First-principles data

Compound, Symmetry, System, experiment, Functional, Remark, Result
4H-Cu, P63/mmc, "(0001) surface, 4.1 Å film", -, DFT (PBEsol), -, mean distance to the nearest neighbour 2.506 Å; distance between the film's outermost nuclei 2.039 Å; shortest distance between two atoms 2.506 Å
rhombohedral Bi, R-3m, "(11-20) surface, 9.2 Å film", -, r2SCAN meta-GGA, doubtful, density of states within about 0.2 eV of the Fermi level 0.197 states/eV per atom
SnGeSi, C2/m, "(110) surface, 7.9 Å film, hydrogen-capped", -, HSE06 hybrid DFT, -, calculated smallest direct gap 2.756 eV
SnGePI, Pmn21, "sheet, 1 layer", -, rev-vdW-DF2, -, energy of formation -0.26 eV/atom
rhombohedral ScInO3, R-3, -, -, DFT-LDA, -, mean electron mass 0.45 m_e
trigonal ZnSiN2, P3m1, -, -, PET-OMat-S (machine-learned potential), without LO-TO splitting, top optical phonon 976 cm-1
trigonal ordered Mg0.5Cd0.5S, P3m1, "(11-20) face, film thickness 8.2 Å", -, r2SCAN meta-GGA, -, mean distance to the nearest neighbour 2.420 Å; distance between the film's outermost nuclei 6.625 Å; shortest distance between two atoms 2.367 Å
rock-salt NaBr, Fm-3m, "(110) face, film thickness 8.5 Å", "NaBr (Fm-3m): surface energy = 0.178 J/m² ((001) face, extrapolated to 0 K, cleavage or contact angle)", SCAN, doubtful: it includes the strain energy of another functional's geometry, surface energy 0.32 J/m2